Computed values

triclinic Ru₇Ba₂O₁₈ (space group P1̄, #2), Ge at the O position (Ge_{O}) (site 3 of 9), 1/18 substitution
functional: DFT-r2SCAN
density of states N(E) averaged over approximately EF ± 0.4 eV: 0.560 states/eV per atom

orthorhombic LaSrNSe (space group Pca2₁, #29)
functional: DFT-r2SCAN
remark: doubtful
directional harmonic mean hole mass ⟨1/mh*⟩⁻¹: 1.397 mₑ

rhombohedral Ga₇P₆As (space group R3, #146), neutral P-site vacancy (V_{P}) (site 2 of 2), 28-atom simulation cell
functional: DFT-HSE06
computed widest band gap in the vicinity of the Fermi level: 1.322 eV

tetragonal NbTa₄Ge₃ (space group I4/mcm, #140)
functional: optB88-vdW
remark: doubtful: it includes the strain energy of another functional's geometry
heat of formation: -0.25 eV atom⁻¹

monoclinic YLa₃O₆ (space group Cm, #8)
functional: DFT-r2SCAN
energy relative to the composition-weighted average of La₂O₃ and Y₂O₃ in their P3̄m1 forms: 19.90 meV per atom

orthorhombic Al₂Ga₂As₃Sb (space group Cmm2, #35), neutral As-site vacancy (V_{As}) (site 1 of 2), 32-atom supercell, referenced to the pure elements
functional: r2SCAN+SOC
remark: doubtful: it includes the strain energy of another functional's geometry
E_form: 3.59 eV

tetragonal Ga₂InAs₂Sb (space group I4̄m2, #119), Be at the Ga position (Be_{Ga}), 1/10 substitution
functional: PET-OMat-S+D3(BJ) (machine-learned potential)
substitution energy E_sub: 0.52 eV

Ti2Nb2C3N (space group R-3m), (11-20) surface, 4.6 Å film
functional: DFT-r2SCAN
computed bandgap: 0.00 eV

BaPt2 (space group Fd-3m), Pd substituting for Pt, 1 in 16
functional: PET-OMat-S (machine-learned potential)
substitution energy E_sub: 0.25 eV

cubic VKCl₆(110) surface (space group F4̄3m, #216), d_slab = 10.2 Å
functional: DFT-HSE06
electron affinity: 6.08 eV

orthorhombic SnCuNb(001) surface (space group Pnma, #62), d_slab = 11.8 Å
functional: DFT-r2SCAN
WF: 4.16 eV

cubic TlAt (space group Fm3̄m, #225)
functional: DFT-PBEsol
volume: 42.4 Å3/atom

orthorhombic Bi₂CsF₇(100) surface (space group Cmmm, #65), d_slab = 3.6 Å
functional: r2SCAN+SOC
electron affinity: 3.60 eV

SnGeSi4 (space group P3m1), neutral Si vacancy (site 7 of 8), 36-atom cell
functional: BEEF-vdW
density of states N(E) averaged over approximately EF ± 0.4 eV: 0.147 states/eV per atom

PbCdSn2Se4 (space group Pmmm), neutral Pb-on-Se antisite (next to 2 Cd and 4 Sn), 32-atom cell
functional: DFT-HSE06
computed energy gap between occupied and unoccupied states: 0.000 eV

trigonal Cu₄PtCo (space group P3̄m1, #164)
functional: optPBE-vdW
density of states N(E) averaged over approximately EF ± 0.2 eV: 0.566 states/eV per atom
spin polarization near the Fermi level: -42.27 %
max. atomic spin moment ms: 1.565 Bohr magnetons